Simulation summary

According to DFT (PBEsol), the Al$_{3}$NiPt(11-20) surface (P3m1) (6.2 Å film) has a work function of 4.5 eV.

According to DFT (PBE), the (010) surface of IrNiSi2 (Pmc21) (17.9 Å film) has a surface energy of 2.6 J/m2.

At the PET-OMat-S (machine-learned potential) level, the PdPtGeSi(100) surface (Pmn2$_{1}$) (7.1 Å film) shows a surface energy of 1.1 J/m2.

According to DFT (PBE), the SnSeS(110) surface (Imma) (8.0 Å film) has an ionization energy of 5.8 eV.

At the PET-OMAD-S+D3(BJ) (machine-learned potential) level, Na4InVO6 (Cm) shows a shear modulus (Hill average) of 21.05 GPa, a Young's modulus (Hill average) of 55.36 GPa, a highest zone-centre vibration of the computed cell of 847.0 cm⁻¹, a Poisson's ratio (Hill average) of 0.315, a longitudinal speed of sound in a polycrystal of 4.770 km/s and a transverse speed of sound in a polycrystal of 2.479 km/s.

At the hybrid DFT (HSE06) level, Sb substituting for Pb in a sheet of PbBr2 (25% Sb) shows a computed gap between filled and empty levels of 1.379 eV, a net spin moment of the cell of 1 μB and a largest spin moment on one atom of 0.408 μB.

At the DFT (r2SCAN) level, a (001)-oriented film of Ti (about 12 Å thick) shows a density of states within about 0.2 eV of the Fermi level of 2.011 states/eV per atom.

According to HSE06@PBE, coesite (SiO$_{2}$) has a computed widest gap near the Fermi level of 7.702 eV and a computed gap between filled and empty levels of 7.702 eV. Measurements on SiO2 (hexagonal, P3121) find a band gap of 8.9 eV (direct).